Calculated properties

crystal  space group  method  result
ClF4Rb  I4/mcm  r2SCAN  DOS effective mass m_d* of the conduction band 1.8 m_0; effective conduction band density of states (300 K) 6.1e+19 per cm³; energy distance from the lowest conduction band to the next 0.24 eV; m_h* 26 m_0; density of states effective mass of holes 27 m_0; effective density of states for holes at T = 300 K 3.5e+21 per cm³
ScNb3S6  P6322  r2SCAN  DOS effective mass m_d* of the conduction band 1.8 m_0; effective conduction band density of states (300 K) 6.3e+19 per cm³; energy distance from the lowest conduction band to the next 0.11 eV; m_h* 0.34 m_0; density of states effective mass of holes 0.32 m_0; effective density of states for holes at T = 300 K 4.5e+18 per cm³
Ag3F12La  R-3c  r2SCAN  DOS effective mass m_d* of the conduction band 28 m_0; effective conduction band density of states (300 K) 3.8e+21 per cm³; energy distance from the lowest conduction band to the next 0.00 eV; m_h* 13 m_0; density of states effective mass of holes 21 m_0; effective density of states for holes at T = 300 K 2.5e+21 per cm³
Cs2ErPrSe4  P2/m  r2SCAN+rVV10  DOS effective mass m_d* of the conduction band 0.92 m_0; effective conduction band density of states (300 K) 2.2e+19 per cm³; energy distance from the lowest conduction band to the next 0.00 eV; m_h* 0.75 m_0; density of states effective mass of holes 1.4 m_0; effective density of states for holes at T = 300 K 4.1e+19 per cm³
C22H18  P-1  r2SCAN+rVV10  DOS effective mass m_d* of the conduction band 2.5 m_0; effective conduction band density of states (300 K) 1e+20 per cm³; energy distance from the lowest conduction band to the next 0.63 eV; m_h* 7.3 m_0; density of states effective mass of holes 9.7 m_0; effective density of states for holes at T = 300 K 7.5e+20 per cm³
BaPb4S5  Immm  r2SCAN+rVV10  DOS effective mass m_d* of the conduction band 0.86 m_0; effective conduction band density of states (300 K) 2e+19 per cm³; energy distance from the lowest conduction band to the next 0.13 eV; m_h* 0.32 m_0; density of states effective mass of holes 0.67 m_0; effective density of states for holes at T = 300 K 1.4e+19 per cm³
AcCaN4Tc  P21/m  r2SCAN  DOS effective mass m_d* of the conduction band 1.6 m_0; effective conduction band density of states (300 K) 5e+19 per cm³; energy distance from the lowest conduction band to the next 0.71 eV; m_h* 2.0 m_0; density of states effective mass of holes 4.3 m_0; effective density of states for holes at T = 300 K 2.2e+20 per cm³
Cs4F3H  Pm-3m  r2SCAN+rVV10  DOS effective mass m_d* of the conduction band 1.4 m_0; effective conduction band density of states (300 K) 4.1e+19 per cm³; energy distance from the lowest conduction band to the next 0.00 eV; m_h* 0.62 m_0; density of states effective mass of holes 0.59 m_0; effective density of states for holes at T = 300 K 1.2e+19 per cm³
Ba3O9ScU2  Cm  r2SCAN+U  DOS effective mass m_d* of the conduction band 5.3 m_0; effective conduction band density of states (300 K) 3e+20 per cm³; splitting between the lowest CB and the next like-spin CB 0.02 eV; absolute energy difference between the majority- and minority-spin conduction band edges 0.21 eV; m_h* 32 m_0; density of states effective mass of holes 13 m_0
InTeS  P21/c  r2SCAN+rVV10  DOS effective mass m_d* of the conduction band 0.50 m_0; effective conduction band density of states (300 K) 8.9e+18 per cm³; energy distance from the lowest conduction band to the next 0.02 eV; m_h* 0.39 m_0; density of states effective mass of holes 2.9 m_0; effective density of states for holes at T = 300 K 1.2e+20 per cm³
spinel cadmium indium selenide  -  r2SCAN+rVV10  DOS effective mass m_d* of the conduction band 0.075 m_0; effective conduction band density of states (300 K) 5.2e+17 per cm³; energy distance from the lowest conduction band to the next 0.77 eV; m_h* 1.1 m_0; density of states effective mass of holes 6.9 m_0; effective density of states for holes at T = 300 K 4.5e+20 per cm³
Br4Cl4Ga2Mn  C2/m  r2SCAN+U+rVV10  DOS effective mass m_d* of the conduction band 0.59 m_0; effective conduction band density of states (300 K) 1.1e+19 per cm³; splitting between the lowest CB and the next like-spin CB 0.44 eV; m_h* 16 m_0; density of states effective mass of holes 12 m_0; effective density of states for holes at T = 300 K 1.1e+21 per cm³